Calculated properties

N2 adsorbed on Ru(0001) precovered with 1.3 dmbd per nm², 1.59 nm² cell, dmbd: 2,3-dimethylbutadiene; rev-vdW-DF2; minimum adsorbate–surface N–Ru distance 1.94 Å; length of the N–N bond in the adsorbed state 1.13 Å